Simulation summary

Rh substituting for Al at the Σ3 (111)[1-10] symmetric tilt grain boundary in RhAl with the CsCl structure, 0.61 nm² per antisite atom / DFT-r2SCAN (remark: not checked against measurements) / segregation energy from a substitutional site in bulk RhAl (negative if bound) (most stable site): -0.50 eV